First-principles data

Formula & Space group & Method & Shear modulus [GPa] & Young's modulus [GPa] \\
\hline
Sc₅TiB₈O₂ & P2/m, #10 & r2SCAN & 189 & 434 \\
TiSb & P6₃/mmc, #194 & r2SCAN & 47 & 119 \\
LiCaPtSb & F-43m, #216 & r²SCAN+rVV10 & 38 & 98 \\
MgCd₂Sb₆ & F222, #22 & r²SCAN+rVV10 & 15 & 40 \\